{"formula": "a free-standing (211) film of 5 cation layers cut from antipolar orthorhombic (Pbca) ZrO2", "case": "indexed on a 10.1 × 5.3 × 5.1 Å cell, with 4 H2O taken up on each face per 91 Å² cell", "xc": "one-shot HSE06 on r2SCAN+rVV10 orbitals and geometries", "remark": "not checked against measurements", "energy relative to the bulk monoclinic (P21/c) phase and free H2O at 0 K [meV per cation]": 153.1, "energy of the crystal that it was cut from relative to the bulk monoclinic (P21/c) phase [meV per cation]": 54.5}
{"formula": "vacuum-separated HfO2 (011) slab containing 8 cation layers and constructed from the monoclinic structure (space group P21/c)", "case": "with 2 H2O taken up on each face per 37 Å² cell", "xc": "r2SCAN+rVV10", "remark": "not checked against measurements", "energy relative to the bulk monoclinic (P21/c) phase and free H2O at 0 K [meV per cation]": 81.0}